We ran DFT-HSE06 on Mn on the Ga site neighboring a N vacancy in wurtzite GaN (charge +1, spin 2, about Cs symmetry, nucleus: Mn with 3 N at 1.92 to 1.93 Å, part of the defect and with the most spin) (remark: transition-metal guests' couplings missed their lab check; the orbital term is left out, and may be large) and found that its principal value of A(⁵⁵Mn) with the smallest absolute value is 3.82 MHz, its ⁵⁵Mn principal hyperfine coupling constant of intermediate magnitude is -34.8 MHz, its largest-magnitude principal value of the ⁵⁵Mn hyperfine tensor is -69.1 MHz and its core-polarization contribution to the ⁵⁵Mn isotropic hyperfine constant is -237 MHz.